Calculated properties

Ag12Te6Se (R-3) | DFT (r2SCAN) | states at the Fermi level: 0.46 per eV per atom
Cu₅Ge (Cmmm, No. 65) | DFT (r2SCAN) | states at the Fermi level: 0.29 per eV per atom
Ba₂YPd₃Sb₄ (P-4m2, No. 115) | r2SCAN+rVV10 | states at the Fermi level: 0.35 per eV per atom
FeRh₅Pd₂ (I4/mmm, No. 139) | DFT (r2SCAN) | states at the Fermi level: 1.01 per eV per atom
NiCu₆Ga (I4/mmm, No. 139) | DFT (r2SCAN) | states at the Fermi level: 0.35 per eV per atom
Ti₃V₃Au₂ (R32, No. 155) | DFT (r2SCAN) | states at the Fermi level: 0.48 per eV per atom
La₂Ge₂Si (C2/m, No. 12) | DFT (r2SCAN) | states at the Fermi level: 0.45 per eV per atom
CaLa2GaN (P4/mmm) | r2SCAN+rVV10 | states at the Fermi level: 0.32 per eV per atom
Ga₂₇As₂₅N₂ (R3m, No. 160) | DFT (r2SCAN) | states at the Fermi level: 0.003 per eV per atom
Mn4FeCo10Ge5 (R-3m) | DFT (r2SCAN) | states at the Fermi level: 0.26 per eV per atom
W₅NiIr₆ (Immm, No. 71) | DFT (r2SCAN) | states at the Fermi level: 0.53 per eV per atom
Zr3Zn5 (Amm2) | DFT (r2SCAN) | states at the Fermi level: 0.49 per eV per atom
TiV2As3 (Pmc21) | DFT (r2SCAN) | states at the Fermi level: 0.26 per eV per atom
Ca5Bi2Sb2 (Cmce) | r2SCAN+rVV10 | states at the Fermi level: 0.22 per eV per atom
TbNi₂Sb₂ (P4/nmm, No. 129) | DFT (r2SCAN) | states at the Fermi level: 0.39 per eV per atom
Sc6Ru5Cu (Immm) | DFT (r2SCAN) | states at the Fermi level: 0.55 per eV per atom
ordered BaPd₃As₀.₅P₀.₅ (R-3m, No. 166) | DFT (r2SCAN) | states at the Fermi level: 0.50 per eV per atom
MgPtSi (Pnma, No. 62) | DFT (r2SCAN) | states at the Fermi level: 0.28 per eV per atom
VPt₅Ge (P4/mmm, No. 123) | DFT (r2SCAN) | states at the Fermi level: 0.28 per eV per atom
ordered BaSb₀.₅As₀.₅ (Cm, No. 8) | r2SCAN+rVV10 | states at the Fermi level: 0.024 per eV per atom
Nd₂Ni₁₂P₇ (P-6, No. 174) | DFT (r2SCAN) | states at the Fermi level: 0.45 per eV per atom
LaRhHg (Cmcm, No. 63) | DFT (r2SCAN) | states at the Fermi level: 0.50 per eV per atom
CaRuGa2 (Pnma) | DFT (r2SCAN) | states at the Fermi level: 0.48 per eV per atom
ordered Mg₀.₇₅Zn₀.₂₅Pd (I4/mmm, No. 139) | DFT (r2SCAN) | states at the Fermi level: 0.31 per eV per atom